{"compound": "the reaction RhCl(PF3)2* → RhCl(PF3)* + PF3* on Rh(111) precovered with 10.2 O per nm²", "system": "1.57 nm² cell", "method": "harmonic transition-state theory on r²SCAN+rVV10//rev-vdW-DF2", "remark": "the same calculation in rev-vdW-DF2 missed its lab check on clean surfaces' barriers; the barrier may be too high, as the path starts above the reactants' lowest state; the slab's lower magnetic state isn't used; may be too fast, as any rise to the separated fragments isn't counted", "log10 of the rate constant of the forward reaction in s⁻¹ at 200 °C": 3.0, "log10 of the rate constant of the forward reaction in s⁻¹ at 300 °C": 4.7, "log10 of the rate constant of the forward reaction in s⁻¹ at 400 °C": 5.8, "log10 of the reactive sticking probability at 300 °C, assuming no blocking by the layer": 0.0}